First-principles data

| Crystal | Symmetry | Theory | Result |
|---|---|---|---|
| V₂ZnCl₆ | #12 | r2SCAN+U+rVV10 | electron effective mass along the b axis 0.52 m0; electron effective mass at 5° from the a axis 0.75 m0; effective electron mass at 5° to the ab-plane normal 0.78 m0 |
| BaGa2Ge2O8 | C2/c | r2SCAN | electron effective mass me* at 2° to [101̄] 0.43 m0; conduction-band effective mass normal to that direction 0.42 m0 |
| antimony trisulfide | #11 | r2SCAN+rVV10 | electron effective mass at 21° from the a axis 0.32 m0; electron effective mass along the b axis 0.33 m0; effective electron mass at 21° to the ab-plane normal 0.39 m0 |
| AgCo3(HPO4)2(PO4) | C2/c | r2SCAN+U | electron effective mass along the c axis 36 m0 |
| BaVSe3 | P21/m | r2SCAN+rVV10 | electron effective mass along the b axis 0.92 m0; effective mass of conduction electrons along a direction inclined 8° to the reciprocal lattice vector a* 1.8 m0; electron m* at 8° relative to the c axis 4.2 m0 |
| Er₂OBr₃ | #12 | r2SCAN+rVV10 | electron effective mass along the b axis 0.94 m0; electron effective mass at 2° from the a axis 0.95 m0; effective electron mass at 2° to the ab-plane normal 8.0 m0 |
| Cu₂RbFrTe₂ | #8 | r2SCAN+rVV10 | electron effective mass me* at 7° to [101̄] 0.34 m0; conduction-band effective mass normal to that direction 0.26 m0 |
| SnZnTeO₆ | #163 | r2SCAN | conduction-band effective mass parallel to the ab plane 0.24 m0; electron effective mass along the c axis 0.23 m0 |
| C₄₀H₂₈MnN₂O₆ | #2 | r2SCAN+rVV10 | me* at 8° from b 1.2 m0; effective mass of conduction electrons along a direction inclined 11° to the reciprocal lattice vector a* 3.6 m0; effective electron mass at 7° to the ab-plane normal 7.4 m0 |
| thallium(I) oxide | #166 | r2SCAN+rVV10 | conduction-band effective mass parallel to the ab plane 0.16 m0; electron effective mass along the c axis 0.26 m0 |
| Rb3Ba2PaS6 | C2/m | r2SCAN+rVV10 | electron effective mass along the b axis 43 m0; electron mass parallel to the a-axis 45 m0 |
| TbTm₃P₄O₁₆ | #8 | r2SCAN | electron effective mass along the b axis 1.3 m0; electron effective mass me* at 4° to [101̄] 1.8 m0; electron effective mass me* at 4° to [101] 2.4 m0 |
| K2Sc2NpSe6 | C2/m | r2SCAN+rVV10 | electron effective mass along the b axis 1.9 m0; electron mass parallel to the a-axis 4.0 m0 |
| MgAlCrS4 | Imma | r2SCAN | electron mass parallel to the a-axis 0.61 m0; electron effective mass along the b axis 0.73 m0; electron effective mass along the c axis 1.8 m0 |
| Os₂RbCsO₈ | #12 | r2SCAN+rVV10 | electron effective mass along the b axis 3.8 m0; electron effective mass along [101̄] 6.7 m0 |
| C₁₅H₁₀BrClO₂S | #2 | r2SCAN+rVV10 | me* at 7° from b 2.0 m0; effective electron mass at 18° to the ab-plane normal 8.4 m0; effective mass of conduction electrons along a direction inclined 22° to the reciprocal lattice vector a* 16 m0 |
| MgLiAsO₄ | #63 | r2SCAN | electron mass parallel to the a-axis 0.43 m0; electron effective mass along the b axis 0.50 m0; electron effective mass along the c axis 0.53 m0 |
| Li₂Cs₂SiSe₄ | #2 | r2SCAN+rVV10 | me* at 19° from b 0.34 m0; effective electron mass at 19° to the ab-plane normal 0.47 m0; electron effective mass at 11° from the a axis 0.98 m0 |
| Ga₂Li₂GeS₆ | #43 | r2SCAN | electron effective mass along the c axis 1.3 m0; electron mass parallel to the a-axis 1.9 m0; electron effective mass along the b axis 2.3 m0 |
| K₂CmF₆ | #71 | r2SCAN | electron mass parallel to the a-axis 4.3 m0; electron effective mass along the b axis 6.9 m0 |
| Bi₃Mg₂Ca₂ | #12 | r2SCAN+rVV10 | electron effective mass me* at 9° to [101] 0.14 m0; electron effective mass along the b axis 0.23 m0; electron effective mass me* at 10° to [101̄] 0.45 m0 |
| Tl2CdSiS4 | I-42m | r2SCAN+rVV10 | conduction-band effective mass parallel to the ab plane 0.82 m0; electron effective mass along the c axis 0.20 m0 |
| C₆H₆AgN₃O₅ | #2 | r2SCAN+rVV10 | effective mass of conduction electrons along a direction inclined 3° to the reciprocal lattice vector a* 1.6 m0; me* at 5° from b 6.9 m0; effective electron mass at 4° to the ab-plane normal 14 m0 |
| Sr4RhTaO8 | Cmmm | r2SCAN | electron mass parallel to the a-axis 0.32 m0; electron effective mass along the c axis 0.32 m0 |
| vanadium pentafluoride | #19 | r2SCAN+rVV10 | electron mass parallel to the a-axis 6.5 m0; electron effective mass along the c axis 36 m0 |
| orthorhombic yttrium chromite | - | r2SCAN+U | electron mass parallel to the a-axis 1.2 m0; electron effective mass along the c axis 1.2 m0; electron effective mass along the b axis 1.7 m0 |
| UO3 | P212121 | r2SCAN | electron effective mass along the b axis 23 m0; electron mass parallel to the a-axis 49 m0 |
| CaFe2O4 | Cmcm | r2SCAN+U | electron effective mass along the b axis 3.0 m0; electron mass parallel to the a-axis 5.1 m0; electron effective mass along the c axis 7.2 m0 |
| Sr₅P₃F | #193 | r2SCAN+rVV10 | conduction-band effective mass parallel to the ab plane 1.5 m0; electron effective mass along the c axis 0.43 m0 |
| C₁₀H₂₀O₂ | #4 | r2SCAN+rVV10 | effective mass of conduction electrons along a direction inclined 8° to the reciprocal lattice vector a* 2.7 m0; electron effective mass along the b axis 3.5 m0; electron m* at 8° relative to the c axis 6.3 m0 |
| ScNi₂AsO₆ | #146 | r2SCAN+U | conduction-band effective mass parallel to the ab plane 2.0 m0; electron effective mass along the c axis 1.6 m0 |
| Mg₂KCl₅ | #63 | r2SCAN | electron mass parallel to the a-axis 0.40 m0; electron effective mass along the c axis 0.44 m0; electron effective mass along the b axis 0.49 m0 |